Calculated properties

Task: estimate the PET-OMat-S (machine-learned potential) result for HfZrN$_{2}$ (001) (space group Pmmn) (11.0 Å film).
Answer: surface energy γ 1.47 J m⁻²

Task: estimate the PBEsol+D3(BJ) result for the (11-20) surface plane of CdSnP$_{2}$ (cadmium tin diphosphide) (space group R3m) (4.2 Å film) (remark: doubtful: it includes the strain energy of another functional's geometry).
Answer: surface energy γ 0.66 J m⁻²